r2SCAN predicts that C12H16F4O4 (space group P-1) has a bandgap (r2SCAN, SOC not included) of 5.45 eV.
HSE06 gives monoclinic magnesium pyroborate a calculated energy gap of 7.25 eV.
r2SCAN predicts that NaTl2RhF6 (space group Fm-3m) has a C11 of 95.1 GPa, a C12 of 30.9 GPa and a C44 of 18.2 GPa.
r2SCAN predicts that Ta3W3B4 (space group Amm2) has a bulk elastic modulus of 317 GPa.
HSE06 predicts that KCeCr2O8 (space group P-3m1) has a largest unsigned sphere-projected magnetic moment among cerium sites of 0.94 μ_B.
r2SCAN+U gives Ba2ZnFeO6 (space group Fm-3m) a ΔEf of -1.99 eV/atom.
r2SCAN gives ordered Hf0.75Zr0.25Mn2 (space group R3m) a magnetisation μ0M of 0.034 T and a DOS spin polarization at EF of 10 %.
r2SCAN+rVV10 shifted to the HSE06 gap predicts that TbAg3(CN)6·3H2O (space group P63/mcm) has a n(E ⊥ c) at 589 nm of 1.95 and an index of refraction along c at a wavelength of 589 nm of 1.99.